First-principles data

## Ru(0001)-p(2×2)-O (θ = 1/4, hcp sites), surface Ru atom (bonded to 9 Ru, and to O of the adsorbate; 1.2 Å below the adsorbate-free surface's top heavy atom) beside reacted SOCl2 (split into OS (on Ru) and 2 × Cl (on Ru)), coverage 0.99 per nm²
r2SCAN+rVV10 results
remark: other products may be lower
shortest bond length Ru-Ru: 2.57 Å
longest bond length Ru-Ru: 2.72 Å
bond length Ru-O (to the adsorbate): 2.08 Å